Relaxed structures from a DFT study of an N vacancy near the interface of Al2SiO5 on GaN(0001)

They can include metastable forms and reference structures, such as a clean host or a free molecule. Learned potentials proposed many of the starting structures, and made any amorphous part.

A periodic cell (Al30Ga75H4N74O76Si15, charge -3), relaxed in r2SCAN:
274
Lattice="11.4785 0 0 -0.4415 11.47 0 0.5053 -0.5656 23.5528" pbc="T T T"
N 3.58 0.915 0.012
N 10.274 7.836 0.046
N 7.231 8.593 0.028
N 0.988 10.125 0.025
N 0.462 1.655 0.055
N 2.689 3.956 0.078
N 8.069 5.54 0.065
N 9.373 10.861 0.06
Ga 8.445 0.715 0.5
Ga 5.381 1.482 0.49
Ga 3.631 7.521 0.54
Ga 7.567 3.718 0.559
Ga 4.503 4.506 0.585
Ga 1.415 5.288 0.641
Ga 9.867 5.994 0.618
Ga 6.69 6.813 0.626
Ga 5.845 9.83 0.561
Ga 2.813 10.547 0.592
Ga 2.239 2.183 0.691
Ga 10.681 2.993 0.66
Ga 0.579 8.318 0.65
Ga 8.927 9.074 0.723
Ga -0.343 11.37 0.718
N 8.461 0.678 2.477
N 5.388 1.434 2.464
N 7.59 3.727 2.519
N 4.503 4.484 2.548
N 3.608 7.542 2.52
N 5.842 9.87 2.517
N 2.747 10.601 2.544
N 2.284 2.179 2.608
N 10.682 2.967 2.597
N 1.42 5.277 2.584
N 9.817 6.024 2.567
N 6.716 6.799 2.575
N 0.551 8.313 2.575
N 8.938 9.089 2.634
N -0.36 11.369 2.628
Ga 6.705 0.178 3.177
Ga 3.64 0.912 3.197
Ga 8.902 2.452 3.197
Ga 5.826 3.21 3.18
Ga 2.746 3.978 3.215
Ga 11.134 4.752 3.232
Ga 8.036 5.511 3.196
Ga 4.941 6.272 3.182
Ga 1.877 7.046 3.235
Ga 10.262 7.801 3.238
Ga 7.146 8.584 3.217
Ga 4.078 9.322 3.171
Ga 0.986 10.099 3.227
Ga 9.336 10.89 3.241
Ga 0.524 1.688 3.267
N 6.705 0.172 5.138
N 3.624 0.904 5.143
N 5.825 3.207 5.137
N 4.945 6.27 5.134
N 4.077 9.321 5.121
N 0.542 1.68 5.207
N 8.922 2.447 5.155
N 2.741 3.962 5.17
N 11.137 4.74 5.174
N 8.038 5.508 5.15
N 1.862 7.041 5.175
N 10.252 7.81 5.18
N 7.149 8.583 5.167
N 0.954 10.099 5.161
N 9.348 10.884 5.186
Ga 11.56 -0.098 5.849
Ga 8.457 0.677 5.831
Ga 5.368 1.432 5.819
Ga 10.69 2.954 5.822
Ga 7.588 3.718 5.792
Ga 4.509 4.491 5.794
Ga 1.43 5.249 5.81
Ga 9.808 6.018 5.795
Ga 6.702 6.789 5.785
Ga 3.638 7.548 5.796
Ga 0.543 8.32 5.825
Ga 8.916 9.091 5.813
Ga 5.819 9.862 5.804
Ga 2.737 10.581 5.774
Ga 2.322 2.172 5.854
N 7.593 3.724 7.746
N 4.503 4.503 7.742
N 9.819 6.022 7.738
N 6.698 6.802 7.737
N 3.637 7.531 7.737
N 2.699 10.505 7.683
N 11.546 -0.092 7.814
N 8.455 0.681 7.791
N 5.327 1.443 7.766
N 2.334 2.155 7.82
N 10.709 2.952 7.777
N 1.434 5.249 7.755
N 0.541 8.318 7.772
N 8.919 9.096 7.768
N 5.81 9.877 7.761
Ga 8.037 5.53 8.332
Ga 6.656 0.215 8.422
Ga 8.936 2.467 8.4
Ga 5.805 3.222 8.395
Ga 2.757 3.967 8.415
Ga 11.15 4.745 8.375
Ga 4.94 6.273 8.415
Ga 1.881 7.04 8.392
Ga 10.255 7.814 8.374
Ga 7.139 8.593 8.38
Ga 4.047 9.303 8.404
Ga 0.957 10.106 8.444
Ga 3.599 0.746 8.55
Ga 0.568 1.685 8.464
Ga 9.33 10.875 8.457
N 5.848 3.338 10.334
N 11.167 4.764 10.333
N 8.072 5.588 10.264
N 1.89 7.068 10.331
N 10.296 7.83 10.312
N 7.128 8.621 10.321
N 6.573 0.319 10.369
N 0.643 1.712 10.438
N 8.976 2.503 10.365
N 2.756 4.058 10.367
N 4.94 6.316 10.377
N 4.047 9.304 10.359
N 9.279 10.899 10.447
N 0.921 10.158 10.456
Ga 2.798 10.755 10.83
Ga 7.624 3.819 10.865
Ga 9.836 6.059 10.857
Ga 6.713 6.827 10.91
Ga 0.579 8.336 10.941
Ga 5.789 9.934 10.905
Ga 8.371 0.752 10.983
Ga 2.572 2.208 11.041
Ga 10.758 2.994 10.991
Ga 4.51 4.561 11.03
Ga 1.44 5.308 10.955
Ga 8.902 9.045 11.019
Ga 11.497 -0.029 11.059
Ga 5.168 1.639 11.079
Ga 3.626 7.568 11.119
H 9.01 8.631 12.492
O 7.626 3.886 12.723
O 9.817 5.747 12.723
O 6.845 6.472 12.714
O 5.916 10.152 12.67
O 3.24 10.785 12.71
O 0.965 8.175 12.767
O 11.093 0.41 12.936
O 8.35 1.104 12.865
O 2.169 2.301 12.9
O 11.033 3.195 12.932
O 4.199 4.263 12.923
O 1.202 5.478 12.874
O 3.572 7.173 12.921
O 5.538 1.901 12.962
Al 7.181 2.328 13.462
Al 11.152 4.872 13.48
Al 8.214 5.489 13.497
Al 0.579 1.843 13.551
Al 3.881 2.336 13.583
Al 2.147 6.707 13.778
Al 9.519 0.203 13.888
O 8.148 10.114 13.992
Si 6.47 10.074 14.131
Si 0.582 8.872 14.173
Al 6.395 7.096 14.333
Si 2.893 10.932 14.268
O 1.399 10.244 14.375
Si 4.302 4.842 14.453
O 10.529 8.998 14.472
O 8.18 7.085 14.628
O 3.452 1.012 14.693
O 6.018 8.682 14.81
Al 8.876 8.684 14.833
O 8.727 4.551 14.898
O 5.573 5.673 14.899
O 6.527 -0.224 15.14
O 7.256 2.432 15.141
O 4.131 3.331 15.142
O 2.955 5.564 15.099
O 1.152 7.588 15.098
O 0.709 1.732 15.233
O 11.198 5.264 15.27
O 9.71 0.713 15.496
O 3.587 10.342 15.734
Si 9.764 4.773 16.028
Al 0.114 6.76 16.434
O 8.688 9.271 16.417
Al 5.634 -0.358 16.601
Al 1.051 0.8 16.572
Si 6.692 2.449 16.588
Al 3.629 2.373 16.663
O 5.318 1.527 16.8
O 10.092 3.36 16.822
O 0.77 10.546 16.814
O 1.764 3.52 16.907
Al 2.787 5.031 16.938
Al 9.479 1.381 17.014
O 9.717 6.113 16.978
O 6.594 3.896 17.242
O 2.684 0.963 17.283
Al 2.678 10.627 17.296
O 1.479 6.179 17.408
O 11.169 8.138 17.427
O 7.763 1.594 17.549
Al 11.715 3.232 17.642
O 3.981 3.843 17.744
O 3.907 6.583 17.663
O 6.734 6.768 17.725
O 6.557 10.127 17.738
Si 8.169 9.706 17.825
O 11.314 1.386 17.879
Si 0.419 9.422 17.949
O 2.058 9.05 18.138
O 4.225 10.783 18.143
Al 8.448 6.726 18.233
O 9.371 -0.28 18.258
Al 2.439 7.317 18.427
Si 5.334 6.876 18.495
Al 5.522 4.049 18.599
O 8.459 8.439 18.805
O 11.317 4.099 19.096
Al 10.765 0.158 19.248
O 4.964 8.291 19.214
Al 5.444 10.044 19.174
O 11.291 10.222 19.177
O 8.833 5.297 19.273
Al 7.545 1.723 19.395
O 9.177 2.532 19.405
O 5.373 5.569 19.531
O 6.189 2.795 19.633
Si 9.777 4.071 19.633
O 7.075 0.076 19.95
O 2.066 6.951 20.027
O 10.688 0.894 20.898
O 5.34 9.997 21.036
O 1.74 -0.381 21.29
O 7.683 1.988 21.319
O 1.415 2.559 21.298
O 10.144 3.792 21.258
O 2.323 4.719 21.291
O 9.382 7.296 21.276
O 6.348 7.483 21.317
O 2.917 9.032 21.337
O 8.023 9.832 21.307
O 4.604 2.621 21.398
O 0.268 6.011 21.444
O 0.226 8.636 21.428
Al 9.448 2.13 21.549
Si 6.24 2.929 21.513
O 6.699 4.472 21.476
Al 5.664 5.863 21.504
Si 2.417 6.348 21.479
O 4.049 6.673 21.473
Al 4.597 8.43 21.537
Si 6.74 10.784 21.454
Al 0.464 4.225 21.589
Al 7.922 8.122 21.691
Al 0.833 0.983 21.761
Al 3.045 3.199 21.792
Si 10.864 7.304 21.847
Si 1.512 9.581 21.809
H 4.034 0.351 22.544
H 8.533 4.986 22.597
H 9.885 10.22 22.594
N 7.166 -0.35 23.217
N 2.307 6.515 23.344
N 9.468 1.925 23.427
N 6.31 2.683 23.397
N 11.69 4.16 23.509
N 5.468 5.706 23.509
N 4.625 8.725 23.478

A periodic cell (Al30Ga75H4N74O76Si15, charge -2, net moment 1 μB), relaxed in r2SCAN:
274
Lattice="11.4785 0 0 -0.4415 11.47 0 0.5053 -0.5656 23.5528" pbc="T T T"
N 3.602 0.929 0.012
N 0.481 1.665 0.043
N 7.252 8.617 0.026
N 1.011 10.139 0.025
N 2.708 3.969 0.072
N 8.093 5.563 0.06
N 10.296 7.851 0.052
N 9.4 10.875 0.062
Ga 8.475 0.727 0.495
Ga 5.4 1.505 0.487
Ga 7.587 3.744 0.543
Ga 3.654 7.541 0.548
Ga 4.521 4.527 0.572
Ga 1.43 5.298 0.632
Ga 9.893 6.011 0.614
Ga 6.713 6.837 0.62
Ga 5.86 9.84 0.559
Ga 2.834 10.56 0.589
Ga 2.258 2.196 0.682
Ga 10.704 3.005 0.651
Ga 0.599 8.337 0.657
Ga 8.95 9.088 0.719
Ga -0.314 11.382 0.717
N 8.499 0.694 2.467
N 5.419 1.458 2.46
N 7.624 3.754 2.501
N 4.525 4.515 2.534
N 3.631 7.571 2.531
N 5.861 9.883 2.516
N 2.775 10.624 2.542
N 2.31 2.2 2.6
N 10.713 2.986 2.588
N 1.444 5.303 2.576
N 9.849 6.047 2.565
N 6.74 6.819 2.571
N 0.583 8.34 2.587
N 8.965 9.104 2.632
N -0.322 11.381 2.63
Ga 5.855 3.248 3.145
Ga 6.741 0.19 3.15
Ga 3.664 0.932 3.188
Ga 8.932 2.474 3.173
Ga 2.769 4.003 3.196
Ga 11.164 4.773 3.226
Ga 8.067 5.539 3.183
Ga 4.963 6.301 3.18
Ga 1.902 7.067 3.247
Ga 10.295 7.825 3.242
Ga 7.173 8.602 3.212
Ga 4.095 9.352 3.19
Ga 9.374 10.902 3.231
Ga 0.551 1.704 3.258
Ga 1.029 10.121 3.252
N 6.758 0.178 5.097
N 3.663 0.943 5.133
N 8.954 2.471 5.125
N 5.864 3.268 5.087
N 2.765 3.994 5.146
N 8.075 5.544 5.135
N 4.962 6.311 5.135
N 4.084 9.369 5.149
N 0.568 1.696 5.197
N 11.171 4.764 5.168
N 1.891 7.065 5.19
N 10.294 7.838 5.185
N 7.177 8.602 5.159
N 1.021 10.13 5.197
N 9.394 10.892 5.171
Ga 5.44 1.477 5.713
Ga 8.509 0.694 5.789
Ga 2.347 2.21 5.823
Ga 10.72 2.977 5.803
Ga 7.63 3.751 5.756
Ga 4.527 4.524 5.773
Ga 1.462 5.271 5.822
Ga 9.846 6.045 5.791
Ga 6.727 6.81 5.778
Ga 3.659 7.59 5.822
Ga 8.944 9.105 5.811
Ga 5.844 9.877 5.794
Ga 11.6 -0.087 5.852
Ga 0.584 8.351 5.852
Ga 2.784 10.654 5.861
N 5.495 1.515 7.61
N 8.531 0.69 7.735
N 7.654 3.76 7.702
N 4.51 4.531 7.719
N 9.861 6.043 7.731
N 6.714 6.807 7.727
N 5.825 9.88 7.744
N 11.586 -0.1 7.81
N 2.344 2.196 7.775
N 10.737 2.969 7.751
N 1.468 5.264 7.77
N 3.652 7.599 7.769
N 0.592 8.361 7.802
N 8.938 9.094 7.764
N 2.772 10.692 7.831
Ga 6.738 0.213 8.314
Ga 5.866 3.285 8.318
Ga 8.074 5.553 8.314
Ga 0.578 1.685 8.421
Ga 8.966 2.476 8.37
Ga 2.778 3.966 8.443
Ga 11.179 4.754 8.377
Ga 4.943 6.298 8.413
Ga 1.906 7.051 8.424
Ga 10.292 7.831 8.385
Ga 7.149 8.595 8.377
Ga 9.367 10.87 8.441
Ga 3.795 1.023 8.486
Ga 4.052 9.38 8.479
Ga 1.02 10.149 8.52
N 6.668 0.25 10.235
N 8.071 5.558 10.241
N 8.962 2.483 10.331
N 5.847 3.323 10.257
N 11.177 4.731 10.333
N 10.277 7.789 10.323
N 7.098 8.582 10.319
N 0.531 1.637 10.385
N 2.758 3.856 10.405
N 4.907 6.28 10.37
N 1.895 6.996 10.36
N 3.985 9.39 10.436
N 9.265 10.851 10.422
N 0.902 10.091 10.512
Ga 5.22 1.503 10.672
Ga 7.608 3.792 10.834
Ga 8.388 0.72 10.949
Ga 9.828 6.015 10.863
Ga 6.693 6.779 10.889
Ga 5.783 9.926 10.901
Ga 2.392 1.855 11.023
Ga 10.728 2.968 10.978
Ga 4.491 4.493 11.033
Ga 1.476 5.2 10.981
Ga 0.563 8.262 10.962
Ga 8.876 9.01 11.014
Ga 11.457 -0.105 11.068
Ga 3.619 7.566 11.146
Ga 2.676 10.697 11.366
H 8.977 8.647 12.5
O 5.359 1.807 12.648
O 6.01 10.388 12.607
O 7.536 3.82 12.686
O 9.758 5.672 12.722
O 6.803 6.392 12.681
O 8.289 1.09 12.822
O 0.939 8.137 12.799
O 11.046 0.382 12.933
O 2.149 2.277 12.864
O 11.016 3.151 12.912
O 4.189 4.175 12.92
O 1.17 5.432 12.88
O 3.564 7.036 12.91
O 3.32 10.05 13.039
Al 6.996 2.24 13.321
Al 0.562 1.805 13.547
Al 11.116 4.828 13.478
Al 8.145 5.407 13.498
Al 3.83 2.222 13.572
Al 2.123 6.663 13.783
Al 9.45 0.208 13.875
O 8.105 10.105 14.034
Si 6.412 10.086 14.096
Si 0.519 8.803 14.214
Al 6.308 7.034 14.275
Si 4.254 4.753 14.447
Si 2.857 10.688 14.418
O 3.467 0.797 14.53
O 10.461 8.836 14.511
O 1.266 10.208 14.495
O 8.083 7.031 14.625
O 5.912 8.648 14.611
Al 8.787 8.63 14.845
O 8.672 4.474 14.903
O 5.526 5.597 14.88
O 6.962 2.393 15.004
O 4.039 3.224 15.129
O 2.928 5.508 15.112
O 1.139 7.534 15.122
O 6.422 -0.296 15.18
O 0.723 1.734 15.23
O 11.152 5.239 15.264
O 9.665 0.768 15.464
O 3.508 10.256 15.921
Si 9.718 4.756 16.018
Al 11.546 6.748 16.446
O 8.599 9.223 16.43
Si 6.608 2.435 16.522
Al 1.022 0.781 16.565
Al 5.557 -0.363 16.666
O 5.243 1.527 16.843
Al 3.563 2.436 16.76
O 10.078 3.355 16.822
O 0.726 10.555 16.927
Al 9.455 1.412 16.999
O 1.784 3.513 16.954
Al 2.771 5.069 16.954
O 9.67 6.11 16.956
O 6.576 3.888 17.18
O 2.65 0.978 17.281
O 1.441 6.177 17.433
Al 2.618 10.642 17.448
O 7.72 1.607 17.473
O 11.135 8.122 17.458
Al 11.704 3.226 17.641
O 3.87 6.634 17.697
O 6.693 6.789 17.726
O 3.992 3.913 17.754
Si 8.111 9.709 17.833
O 6.495 10.134 17.763
O 11.287 1.382 17.871
Si 0.351 9.407 18.025
O 9.321 -0.269 18.235
Al 8.414 6.741 18.226
O 1.99 9.058 18.256
O 4.176 10.835 18.263
Si 5.305 6.912 18.521
Al 2.384 7.322 18.463
Al 5.56 4.095 18.572
O 8.409 8.451 18.83
O 11.303 4.105 19.086
Al 10.709 0.165 19.243
Al 5.423 10.078 19.228
O 11.178 10.191 19.24
Al 7.532 1.735 19.346
O 9.162 2.534 19.35
O 8.813 5.302 19.262
O 4.956 8.315 19.28
O 5.378 5.592 19.54
O 6.205 2.835 19.617
Si 9.76 4.073 19.613
O 7.071 0.1 19.955
O 2.062 6.951 20.07
O 10.678 0.91 20.895
O 5.358 10.03 21.083
O 10.132 3.782 21.239
O 1.744 -0.378 21.278
O 7.689 2 21.306
O 1.424 2.565 21.287
O 2.33 4.727 21.306
O 9.395 7.326 21.28
O 6.369 7.504 21.327
O 2.943 9.051 21.343
O 8.047 9.874 21.316
O 4.622 2.628 21.394
O 0.236 5.997 21.444
O 0.256 8.63 21.437
Si 6.256 2.947 21.497
O 6.719 4.489 21.479
Al 5.69 5.882 21.503
Si 2.452 6.35 21.503
O 4.073 6.682 21.488
Al 4.621 8.441 21.526
Si 6.761 10.819 21.468
Al 9.446 2.134 21.555
Al 0.461 4.228 21.575
Al 0.837 0.988 21.744
Al 7.94 8.158 21.681
Al 3.058 3.204 21.784
Si 10.877 7.31 21.848
Si 1.532 9.589 21.807
H 4.058 0.361 22.544
H 8.562 5.015 22.592
H 9.915 10.231 22.596
N 7.192 -0.328 23.235
N 9.482 1.938 23.43
N 6.33 2.702 23.393
N 2.325 6.526 23.356
N 11.703 4.169 23.504
N 5.491 5.726 23.513
N 4.643 8.739 23.481

A periodic cell (Al30Ga75H4N74O76Si15, charge -2, net moment 1 μB), relaxed in r2SCAN:
274
Lattice="11.4785 0 0 -0.4415 11.47 0 0.5053 -0.5656 23.5528" pbc="T T T"
N 3.577 0.915 0.019
N 7.228 8.592 0.034
N 0.983 10.125 0.031
N 0.458 1.656 0.059
N 2.687 3.956 0.082
N 8.066 5.539 0.073
N 10.271 7.836 0.053
N 9.369 10.862 0.067
Ga 8.444 0.717 0.5
Ga 5.377 1.482 0.494
Ga 3.628 7.521 0.536
Ga 7.564 3.719 0.559
Ga 4.5 4.505 0.588
Ga 1.412 5.288 0.64
Ga 9.865 5.994 0.618
Ga 6.686 6.813 0.627
Ga 5.841 9.826 0.56
Ga 2.809 10.545 0.591
Ga 2.235 2.183 0.692
Ga 10.677 2.995 0.658
Ga 0.577 8.318 0.653
Ga 8.924 9.073 0.724
Ga -0.346 11.371 0.718
N 8.457 0.678 2.48
N 5.385 1.433 2.469
N 7.587 3.725 2.522
N 3.606 7.541 2.521
N 5.84 9.871 2.519
N 2.745 10.6 2.545
N 2.282 2.178 2.61
N 10.678 2.966 2.598
N 4.501 4.482 2.553
N 1.418 5.277 2.585
N 9.814 6.023 2.569
N 6.713 6.798 2.578
N 0.548 8.313 2.579
N 8.935 9.09 2.636
N -0.364 11.369 2.629
Ga 6.701 0.178 3.18
Ga 3.636 0.91 3.197
Ga 8.9 2.452 3.195
Ga 5.822 3.208 3.181
Ga 2.743 3.978 3.213
Ga 11.131 4.752 3.229
Ga 8.033 5.511 3.194
Ga 4.938 6.271 3.18
Ga 1.875 7.046 3.233
Ga 10.259 7.801 3.236
Ga 7.144 8.583 3.215
Ga 4.075 9.321 3.168
Ga 0.982 10.099 3.225
Ga 9.333 10.89 3.239
Ga 0.521 1.688 3.264
N 6.699 0.174 5.141
N 3.619 0.904 5.144
N 5.821 3.203 5.139
N 8.034 5.508 5.148
N 4.942 6.269 5.132
N 4.074 9.321 5.118
N 0.538 1.681 5.205
N 8.918 2.447 5.153
N 2.738 3.962 5.167
N 11.133 4.74 5.171
N 1.859 7.041 5.172
N 10.248 7.81 5.178
N 7.145 8.584 5.164
N 0.95 10.099 5.159
N 9.343 10.885 5.183
Ga 11.557 -0.097 5.844
Ga 8.453 0.678 5.829
Ga 5.359 1.431 5.825
Ga 2.317 2.174 5.849
Ga 10.686 2.955 5.818
Ga 7.584 3.718 5.79
Ga 4.506 4.491 5.792
Ga 1.427 5.249 5.806
Ga 9.804 6.018 5.79
Ga 6.699 6.79 5.782
Ga 3.635 7.547 5.793
Ga 0.54 8.32 5.821
Ga 8.912 9.091 5.809
Ga 5.816 9.862 5.803
Ga 2.734 10.578 5.771
N 7.59 3.722 7.742
N 4.504 4.502 7.738
N 1.432 5.25 7.748
N 9.817 6.02 7.731
N 6.698 6.801 7.732
N 3.636 7.529 7.732
N 2.697 10.502 7.68
N 11.543 -0.091 7.806
N 8.45 0.682 7.787
N 5.313 1.439 7.776
N 2.33 2.158 7.813
N 10.706 2.953 7.771
N 0.539 8.317 7.765
N 8.917 9.096 7.762
N 5.809 9.877 7.758
Ga 8.035 5.529 8.329
Ga 6.652 0.214 8.422
Ga 8.935 2.468 8.399
Ga 5.803 3.223 8.397
Ga 2.756 3.972 8.409
Ga 11.149 4.746 8.371
Ga 4.94 6.273 8.413
Ga 1.879 7.04 8.388
Ga 10.252 7.812 8.368
Ga 7.138 8.593 8.38
Ga 4.048 9.3 8.399
Ga 0.952 10.104 8.438
Ga 3.577 0.744 8.546
Ga 0.565 1.686 8.457
Ga 9.327 10.875 8.45
N 5.855 3.344 10.333
N 11.169 4.764 10.325
N 8.075 5.588 10.258
N 1.889 7.07 10.324
N 10.294 7.828 10.302
N 7.129 8.624 10.32
N 6.572 0.32 10.366
N 0.651 1.712 10.426
N 8.982 2.503 10.36
N 2.761 4.067 10.359
N 4.944 6.316 10.372
N 4.052 9.3 10.353
N 0.918 10.156 10.446
N 9.279 10.902 10.435
Ga 2.796 10.734 10.821
Ga 7.631 3.821 10.867
Ga 9.838 6.058 10.855
Ga 6.717 6.827 10.91
Ga 0.574 8.334 10.937
Ga 5.79 9.935 10.91
Ga 11.497 -0.028 11.049
Ga 8.372 0.754 10.982
Ga 2.587 2.22 11.018
Ga 10.765 2.994 10.987
Ga 4.515 4.564 11.033
Ga 1.44 5.311 10.954
Ga 8.905 9.047 11.013
Ga 5.183 1.648 11.09
Ga 3.625 7.563 11.115
H 9.032 8.64 12.485
O 7.635 3.883 12.721
O 9.823 5.742 12.716
O 6.852 6.468 12.709
O 5.908 10.173 12.671
O 3.225 10.809 12.689
O 0.954 8.176 12.756
O 11.1 0.404 12.92
O 8.36 1.102 12.859
O 2.188 2.269 12.87
O 11.05 3.19 12.919
O 4.198 4.259 12.921
O 1.203 5.474 12.869
O 3.567 7.17 12.914
O 5.55 1.905 12.964
Al 0.594 1.833 13.537
Al 7.195 2.326 13.468
Al 11.154 4.867 13.483
Al 8.222 5.488 13.499
Al 3.89 2.331 13.585
Al 2.151 6.697 13.782
Al 9.528 0.195 13.881
O 8.152 10.107 13.982
Si 6.475 10.074 14.129
Si 0.582 8.869 14.167
Al 6.4 7.092 14.331
Si 2.896 10.931 14.259
O 1.408 10.237 14.366
Si 4.306 4.837 14.454
O 10.531 9.003 14.474
O 8.185 7.081 14.624
O 3.464 1.008 14.69
O 6.019 8.679 14.796
Al 8.879 8.682 14.836
O 8.743 4.545 14.893
O 5.579 5.668 14.893
O 6.542 -0.227 15.144
O 7.273 2.428 15.146
O 4.136 3.326 15.14
O 2.958 5.559 15.099
O 1.154 7.584 15.088
O 0.728 1.731 15.217
O 11.202 5.265 15.27
O 9.725 0.712 15.486
O 3.594 10.34 15.723
Si 9.77 4.773 16.032
Al 0.116 6.764 16.431
O 8.677 9.269 16.416
Al 5.642 -0.363 16.6
Al 1.063 0.82 16.573
Si 6.708 2.45 16.594
Al 3.654 2.368 16.666
O 5.336 1.525 16.804
O 10.094 3.366 16.839
O 0.776 10.561 16.811
O 1.751 3.526 16.924
Al 2.781 5.028 16.943
Al 9.489 1.369 17.008
O 9.717 6.115 16.98
O 6.603 3.896 17.247
O 2.698 0.969 17.281
Al 2.682 10.628 17.287
O 1.478 6.184 17.408
O 11.168 8.15 17.412
O 7.782 1.6 17.559
Al 11.709 3.242 17.671
O 3.987 3.843 17.74
O 3.907 6.585 17.67
O 6.731 6.772 17.734
O 6.559 10.127 17.745
Si 8.171 9.705 17.828
O 11.315 1.391 17.883
Si 0.422 9.43 17.939
O 2.059 9.053 18.129
O 4.227 10.779 18.139
Al 8.447 6.729 18.233
O 9.379 -0.282 18.255
Al 2.437 7.322 18.427
Si 5.331 6.878 18.504
Al 5.526 4.051 18.6
O 8.463 8.44 18.812
O 11.314 4.101 19.132
Al 10.77 0.155 19.249
O 4.962 8.291 19.235
Al 5.442 10.046 19.178
O 11.3 10.223 19.176
O 8.829 5.304 19.281
Al 7.542 1.721 19.4
O 9.169 2.539 19.448
O 5.371 5.568 19.538
O 6.187 2.795 19.64
Si 9.768 4.082 19.655
O 7.081 0.073 19.957
O 2.066 6.957 20.028
O 10.685 0.893 20.902
O 5.338 10.002 21.046
O 1.741 -0.377 21.3
O 7.668 1.974 21.337
O 1.412 2.56 21.306
O 10.133 3.807 21.283
O 2.322 4.718 21.294
O 9.382 7.289 21.286
O 6.346 7.48 21.326
O 2.914 9.031 21.347
O 8.024 9.832 21.322
O 4.6 2.61 21.409
O 0.219 8.643 21.437
Al 9.439 2.136 21.54
Si 6.235 2.924 21.517
O 6.693 4.468 21.487
Al 5.659 5.861 21.502
O 0.283 6.021 21.457
Si 2.408 6.349 21.479
O 4.043 6.672 21.484
Al 4.596 8.428 21.529
Si 6.74 10.783 21.462
Al 0.462 4.226 21.584
Al 7.921 8.119 21.693
Al 0.828 0.984 21.764
Al 3.043 3.199 21.794
Si 1.509 9.584 21.812
Si 10.865 7.307 21.853
H 4.031 0.352 22.551
H 8.532 4.984 22.605
H 9.878 10.22 22.601
N 7.165 -0.353 23.23
N 9.462 1.925 23.428
N 6.306 2.681 23.409
N 2.306 6.514 23.354
N 11.687 4.162 23.513
N 5.465 5.704 23.516
N 4.622 8.726 23.481
